DFT results

crystal, space group, case, method, remark, result
"P42/nmc tetragonal HfO2, Mn on 6.25% of cation sites, compensating O vacancies on 3.12% of O sites", -, "zero stress, one Hf30Mn2O62 special quasirandom structure (SQS)", PBEsol, "not checked against measurements; the tetragonal cell is distorted, and is tetragonal only on average", "pseudocubic lattice parameter, shortest axis 5.066 Å; intermediate-length cell edge in the pseudocubic setting 5.080 Å; longest pseudocubic axis 5.119 Å"
"α-cristobalite SiO2(101) with mixed OSiMe3/OH termination (2.4 and 2.4 nm⁻², respectively)", -, "etch step (*O)Si(CH3)3 + HI(g) → (*O)SiI(CH3)2 + CH4(g) (HI replacing CH3), A = 1.63 nm² per surface cell", HSE06-D3(BJ)//r2SCAN+rVV10, r2SCAN+rVV10 missed its lab check on barriers, "activation energy E_a, referenced to the adsorbed state 1.34 eV; E_TS relative to the separated reactants 1.11 eV; E_a,rev (from the adsorbed products) 2.42 eV; overall barrier including desorption (largest rise from any state to a later one) 1.34 eV"
adsorbate-free monoclinic ZrO2(-111), -, "reaction Hf(NEtMe)4 → Hf(NEtMe)3* + NEtMe* (dissociative adsorption), lateral cell area of 1.33 nm²", r2SCAN+rVV10, crowded by its periodic images, Bader charge of reacting Zr (TS) 2.62 e; Bader charge of reacting O (TS) -1.33 e; Bader charge of reacting Hf (TS) 2.50 e; Bader charge of reacting N (TS) -1.23 e
Ge(100)-2×1 with the dangling bond of every dimer atom saturated by one H, -, "etch step (*Ge)2(*GeH)GeH + HF(g) → (*Ge)2GeHF + *GeH2 (HF breaking the Ge-Ge dimer bond), 1.28 nm² slab model", transition-state theory on HSE06-D3(BJ)//r2SCAN+rVV10, r2SCAN+rVV10 missed its lab check on barriers, "log₁₀ of the barrier-crossing rate (s⁻¹ per free site) from the gas phase at 25 °C and 1 Torr -18.3; log₁₀ of the barrier-crossing rate (s⁻¹ per free site) from the gas phase at 250 °C and 1 Torr -9.0; log₁₀ of the barrier-crossing rate (s⁻¹ per free site) from the gas phase at 600 °C and 1 Torr -3.9; log10 of the forward rate constant (s⁻¹) at 25 °C, starting from the adsorbed reactant -11.8"
amorphous InGaZnO_x (In/Ga/Zn molar ratio 2/2/1), -, "O atom (of a hydroxyl; neighbours Zn at 1.99 Å (which has 4 O), In at 2.12 Å (6 O), In at 2.55 Å (6 O); H at 0.985 Å; 0.98 Å from the defect) at interstitial H (charge +1; as a hydroxyl; nearest metals Zn at 2.5 Å, Zn at 2.7 Å, Ga at 2.8 Å, In at 2.8 Å and In at 2.9 Å)", r2SCAN ΔSCF, "a learned potential made the glass; without the cell's charged background, about 0.2 eV higher per unit of positive charge", "O 1s chemical shift in binding energy, referenced to the average of all O sites in the defect-free film 1.27 eV"
isolated slab with 5 metal-atom layers built from bulk P21/c HfO2 in the (111) orientation, -, "both in-plane lattice parameters strained by +3%, bare faces", one-shot HSE06 on r2SCAN+rVV10 orbitals and geometries, this method missed its lab check; the k-mesh can miss a band edge, IE from the bulk valence band edge (two-face mean) 7.88 eV
"aqueous cleavage of the Zn-O bond of Zn(OH)(H2O)2-OZn(OH)(H2O)2 (a cluster model of an oxide of In, Ga, Zn or Sn, such as IGZO or ITO) by Cl⁻", -, "plus 3 explicit H2O, etchant conc. 1 M, route beginning with attachment of the incoming group to the metal", LC-ωPBE-D3(BJ)/SMD//B3LYP-D4, "this method missed its lab check; the metal has fewer neighbors than in many solids, so may react far more easily than its film; the metal may hold too few waters; ωB97M-V's barriers on metals are below measured ones; forms with a further bridge, which can be much lower, were left out", "Gibbs free energy barrier at 25 °C (largest rise from the reactants or any preceding minimum) 42.7 kJ mol⁻¹; log₁₀(k_TST/s⁻¹) per bond (25 °C, [etchant] = 1 M) 5.3"
"Al-doped, O-deficient Pca2_1 ZrO2 with Al on 6.25% of cation sites and O vacancies on 1.56% (charge-compensating) plus 1.56% (uncompensated) of the O sites", -, "stress-free, one SQS (Zr30Al2O62), homogeneous switching, polar layers become spacers and spacers become polar", PBEsol, the same calculation in r2SCAN+rVV10 missed its lab check; real films switch at far lower fields, "intrinsic E_c from the steepest slope of the path (forward) 6.6 MV/cm; backward-switching intrinsic E_c, from the steepest gradient of the energy–polarization path 2.4 MV/cm"
adsorbate-free (111) surface of CoSi2 with Si/Co/Si as its top three atomic layers, -, "surface Si atom (bonded to 3 Co and Si, and to N of the adsorbate; 0.1 Å above the adsorbate-free surface's top heavy atom) beside intact adsorbed Zr(NEtMe)4, 0.91 nm⁻² coverage", RPBE ΔSCF on r2SCAN+rVV10 geometries, "its lab check passed, but had no case like this", Si 2p3/2 core-electron binding energy (CEBE) from E_F on a scale anchored to one measured line 99.47 eV; ΔBE(Si 2p3/2) vs. the substrate peak -0.03 eV
SiHOH adsorbed on W(110), -, -, rev-vdW-DF2, -, q_Bader(ads) -0.37 e; adsorption-induced work function change at a coverage of one adsorbate per 1.14 nm² -0.20 eV; highest-frequency harmonic mode of the adsorbate 3708 cm⁻¹
conversion of HF and Si(OH)(SiH3)3 to SiF(SiH3)3 and H2O in an aqueous medium, -, "1 mol dm⁻³ in pure water, undissociated forms, no explicit solvent", PBE0-D3(BJ)/SMD//B3LYP-D4, checked against only a few measurements; the continuum hydrates HF too weakly, ΔG_rxn at 25 °C -28.7 kJ mol⁻¹
Rh2Si(111) surface, #62, "outer planes as cut: Si/Si/Rh/Rh at depths of 0.0/0.2/0.8/1.0 Å, axes: 5.5 × 3.9 × 7.4 Å", r2SCAN+rVV10//rev-vdW-DF2, not checked against measurements, WF 5.0 eV
magnesium monoxide (MgO), -, "phosphorus dopant on a magnesium site (P_Mg), 1×10²⁰ cm⁻³ of defects in the +3 charge state, neglecting phonon-carrier scattering", r2SCAN + T-matrix and Boltzmann transport, this method missed its lab check on dopants that give free carriers, lattice thermal conductivity κ_L at 300 K in the mass-only approximation for defect scattering 52.9 W/m-K
amorphous InGaZnO4, -, "O atom (neighbours Ga at 1.83 Å (which has 4 O), In at 2.11 Å (6 O), In at 2.18 Å (6 O), In at 2.27 Å (6 O)), defect-free, quenched sample 5", r2SCAN ΔSCF, not checked against measurements; a learned potential made the glass, "O 1s chemical shift in binding energy, referenced to the average of all O sites in the defect-free film 0.25 eV"
"Cu(110) slab, initially bare, with N surface coverage of 1.4 atoms per square nanometre", -, A = 0.72 nm² per surface cell, r2SCAN+rVV10, from a provisional projection, mean N-Cu ICOHP for added N bonded to 5 Cu -2.25 eV; average covalent bond order ICOBI between N and Cu for newly added N bonded to 5 Cu 0.31
Cl occupying the oxygen site in a-In2O3, -, "mean over sites, E_F = E_c, versus ½Cl2 and ½O2", HISS, a learned potential made the glass; not checked against measurements; some sites trap no further electrons, ΔE_f (charge +1) 1.66 eV
Si36N22C28H54 model of a-SiCN:H at 39 at% H, -, "reaction Si-N + H2S → Si-SH + H-N of one molecule with one Si-N bond, one Si–N bond (1.71 Å, chosen for a low saddle-point energy), Si under attack 4-fold coordinated by N, leaving N shared by 1 H and 2 Si at 112° and 127° to the bond", r2SCAN+rVV10, not checked against measurements; the glass is a bond-switching model, energy of the unreacted molecule adjacent to the bond vs. the isolated molecule and guest-free glass -0.41 eV
InN, P63mc, "basal 90° Shockley partial, Burgers vector 1/3⟨1-100⟩, line along ⟨11-20⟩, glide plane (0001), core structure: glide set, with the double-period reconstruction, dipole array with cores 17 Å apart", LAK on r2SCAN geometries, "the same calculation in r2SCAN missed its lab check; the cell has little or no gap, so it may not be converged; depends a little on where the elastic correction puts the line; the structures' cores lie at unlike spacings", "core energy relative to the lowest-energy core structure in r2SCAN, average of the In and N cores 0.083 eV/Å"
an N dangling bond (backed by three Ga) near the interface of Al2O3 on GaN(0001), -, "1.2 Å into the GaN from interface 2, the N face, (000-1), of GaN against Al2O3", HSE06, one site in one model; this method failed its lab check on Si and SiC, 0/-1 CTL relative to the GaN VBM 1.28 eV
the gas-phase dissociative ionization e⁻ + SiF2(NEt2) → SiF2 + NEt2⁺ (rearranged) + 2 e⁻, -, -, CCSD(T)//ωB97X-D3(BJ), not checked against measurements, thermodynamic threshold energy at 0 K 7.14 eV
atomic hydrogen adsorbed on ruthenium (10-15) with oxygen preadsorbed at 11.8 atoms/nm², -, lateral cell area: 1.35 nm², r2SCAN+rVV10//rev-vdW-DF2, the same calculation in rev-vdW-DF2 missed its lab check on clean surfaces; the search may have missed a lower arrangement of the layer, "H2(g)-referenced formation energy -0.18 eV; E_ads − E_ads(clean surface), positive if weaker 0.58 eV"
the reaction MoO2Cl2* → MoO2Cl* + Cl* on Mo(110) precovered with 10.7 O per nm², -, 1.12 nm² cell, harmonic transition-state theory on optB88-vdW//rev-vdW-DF2, "the same calculation in rev-vdW-DF2 missed its lab check on clean surfaces' barriers; the layer rearranges into a higher form than its reference, and a lower one may exist; an adsorbed state may be short-lived; it may split as it lands; the layer has a lower arrangement that the search missed; the barrier may be far too high, as the path may not begin at the reactant's lowest pose; no saddle was found on the path; may be too fast, as any rise to the separated fragments isn't counted", log10 of the rate constant of the forward reaction in s⁻¹ at 200 °C 3.7; log10 of the rate constant of the forward reaction in s⁻¹ at 300 °C 5.3; log10 of the rate constant of the forward reaction in s⁻¹ at 400 °C 6.5
amorphous Al2O3 with 7.2 OH/nm², -, "reaction O-[C4H12NSi]* + Ru(EtCp)2 → O-Ru(EtCp)* + [C4H12NSi]EtCp (Ru(EtCp)2 = bis(ethylcyclopentadienyl)ruthenium) at a full inhibitor layer of bis(dimethylamino)dimethylsilane (bound by SiMe2(NMe2)2 + H* → SiC4H12N* + C2H7N; 1.8 per nm²), less one molecule per cell,, 10 Pa gas pressure, 1.11 nm² cell", transition-state theory on rev-vdW-DF2//r2SCAN+rVV10, "not checked against measurements; a higher saddle may lie on the way; from a constrained structure, not a true saddle; one patch of a glass that a learned potential made; the slab has a lower form; with estimated vibrations", log10 of the forward rate constant from the adsorbed state (s⁻¹) at 250 °C -26.9
gaseous [FeCl2]2, -, -, r2SCAN-D4//PBE0-D3(BJ), a ground state's spin is unsure, energy of the nonet relative to the singlet 14.1 kJ/mol